Simulation summary

crystal  space group  case  functional  remark  result
bulk crystalline Al0.86B0.14N with a wurtzite lattice  -  ordered alloy with zigzag chains of the rarer cation, stress-free  r2SCAN+rVV10  not checked against measurements  spontaneous polarization normal to (0001) (counted from the layered hexagonal structure) 138.1 μC/cm²
gaseous ClF2  -  name: chlorine difluoride  binary-encounter-Bethe (BEB) theory on G0W0 levels//ωB97X-D3(BJ)  this method missed its lab check  maximum total EI cross section 5.58 Å²
monoclinic Ga2O3  -  potassium at the gallium position (K_Ga), charge -1, spin 1/2, on the Ga site with 6 O at a mean 2.00 Å, about C1 symmetry, nucleus: O with 2 Ga at 1.91 to 2.08 Å and 1 K at 2.35 Å, with the most spin  r2SCAN on HSE06 geometries  this charge is never the stable one  ¹⁷O CQ -11.1 MHz; net spin within the atom's Voronoi cell 0.746 electrons
Si–Si bond cleavage in Si(OH)3-Si(GeH3)3 (SiGe cluster model) by H2O in aqueous solution  -  adduct-free direct route in pure H₂O, 3 explicit waters in addition to the reactants  ωB97M-V/C-PCM//B3LYP-D4  this method missed its lab check  G_rel of the reactant complex (RC) at 25 °C, with the infinitely separated reactants set to zero 15.9 kJ/mol; free energy of the first transition state (Si–O bond formation, Si–Si bond breaking and hydrogen transfer) with respect to the isolated reactants at 25 °C 88.2 kJ/mol; Gibbs free energy of the intermediate (bond cleaved, new group on the central atom) relative to the separated reactants at 25 °C 54.1 kJ/mol; TS2 free energy referenced to the free reactants (H-transfer step, T = 25 °C) 50.4 kJ/mol; Gibbs free energy change from the separated reactants to the product complex at 25 °C -78.3 kJ/mol
gaseous SiH(NEt2)  -  name: (diethylamido)hydridosilicon  binary-encounter-Bethe (BEB) theory on G0W0 levels//ωB97X-D3(BJ)  this method missed its lab check  maximum total EI cross section 18.2 Å²
4H-SiC  No. 186  vacant silicon site adjacent to sulfur at the carbon position (Va_Si–S_C), 4H polytype, charge 0, spin 1, on the hexagonal site of C and the hexagonal site of Si, about Cs symmetry, nucleus: Si with 4 C at 1.83 to 1.91 Å, 1.83 Å from the atom with the most spin, mean of 2 alike, the lower in isotropic coupling's size of 2 such  r2SCAN on HSE06 geometries  -  net spin within the atom's Voronoi cell 0.006 electrons
W  No. 229  silver atoms randomly occupying tungsten lattice sites, 12.0 defects per 100 lattice sites  PBEsol  -  typical nearest-neighbor distance d(Ag–Ag) 2.92 Å; typical distance d(Ag–W) to the closest W atom 2.75 Å; typical nearest-neighbor distance d(W–W) 2.67 Å
gas-phase protolysis Ti(N(CH3)2)2Cl2 + HCl → Ti(N(CH3)2)Cl3 + HN(CH3)2  -  -  PW6B95-D3(BJ)//ωB97X-D3(BJ)  the same calculation in ωB97M-V missed its lab check on transition metals' reaction enthalpies  enthalpy change from reactants to products at 298 K -51.2 kJ/mol